| Crystal | Case | Functional | Remark | ΔE_elec(singlet − quintet) [eV] |
|---|---|---|---|---|
| gaseous MoCl(NCMe)⁻ | quintet, rearranged, anion of: (acetonitrile)chloromolybdenum | B2GP-PLYP-D3(BJ)//ωB97X-D3(BJ) | the singlet is spin-contaminated, so the true gap may differ much | 0.52 |